Ca on Y's site next to Hf on Y's site in cubic Y2O3 (Ia-3) (charge -1, spin 1/2, on the Y site with 6 O at a mean 2.28 Å and the Y site with 6 O at a mean 2.28 Å, about C1 symmetry) was studied in DD-PBE0 on HSE06 geometries, where its total net spin on calcium atoms equals 0.00 electrons, its total net spin on hafnium atoms equals 0.00 electrons, its total net spin on oxygen atoms equals 0.39 electrons and its total net spin on yttrium atoms equals 0.60 electrons.
Within PBEsol on HSE06 geometries, a substitutional Ca impurity at the Ga site adjacent to a substitutional Mg impurity at the Ga site in gallium nitride (0 charge state, S = 1, near-C1 symmetry) is found to have a total net spin on calcium atoms of 0.06 electrons, a total net spin on gallium atoms of 0.00 electrons, a total net spin on magnesium atoms of 0.00 electrons and a total net spin on nitrogen atoms of 1.93 electrons.
Within PBEsol on HSE06 geometries, Ca on Ga's site next to interstitial Li in β-Ga2O3 (C2/m) (charge +1, spin 1/2, on the Ga site with 6 O at a mean 2.00 Å, about C1 symmetry) is found to have a total net spin on calcium atoms of 0.00 electrons, a total net spin on gallium atoms of -0.01 electrons, a total net spin on lithium atoms of 0.00 electrons and a total net spin on oxygen atoms of 1.02 electrons.
Within DD-PBE0 on HSE06 geometries, a substitutional Ca impurity at the Sn site in rutile tin dioxide (P42/mnm) (net charge -1, electron spin 1/2, roughly Cs local symmetry) is found to have a total net spin on calcium atoms of 0.00 electrons, a total net spin on oxygen atoms of 1.02 electrons and a total net spin on tin atoms of -0.01 electrons.